We ran LDA on the (100) surface of strontium rhenium oxide SrReO₃ in C2/m, monoclinic (slab thickness = 12.3 Å) and found that its electron affinity χ is 3.0 eV.

When the (001) surface of orthorhombic CoYbO₃ (slab thickness = 10.0 Å) is calculated with HSE (remark: 4f levels left out), the electron affinity χ is 4.0 eV.

When a freestanding sheet of YFBr₂ in Immm, orthorhombic (1 monolayer) is calculated with HSEsol, the electron affinity χ is 3.4 eV.

When the (11-20) surface of tungsten aluminum nitride WAlN₂ in P3m1, trigonal (slab thickness = 6.0 Å) is calculated with MS-PBEl, the electron affinity χ is 3.5 eV.

We ran v2-sregTM on a freestanding sheet of Mo₂SeTe₃ in Cm, monoclinic (layer count 2) (remark: doubtful) and found that its electron affinity χ is 4.4 eV.

We ran GGA-PBEsol on a freestanding sheet of TiS₂I₂ and found that its electron affinity χ is 5.0 eV.

When the (11-20) surface of In3AlO6 in P-6m2 (6.8 Å film) is calculated with GGA-PBEsol, the electron affinity χ is 4.9 eV.

When a freestanding sheet of Mo₃Nb₂S₇Se₃ is calculated with HSE (remark: doubtful), the electron affinity χ is 5.8 eV.

When the (001) surface of scheelite-type ReRbO₄ (slab thickness = 13.0 Å) is calculated with N12-SX, the electron affinity χ is 2.7 eV.

We ran HSE on the (010) surface of laurionite-type BaHOCl (slab thickness = 11.9 Å) and found that its electron affinity χ is 0.9 eV.

When the (11-20) surface of Mg2HgZnS4 in P3m1 (6.0 Å film) is calculated with HSEsol, the electron affinity χ is 3.5 eV.

When the (001) surface of SrGeN₂ in P2₁/c, monoclinic (slab thickness = 5.2 Å) is calculated with r²SCAN, the electron affinity χ is 1.7 eV.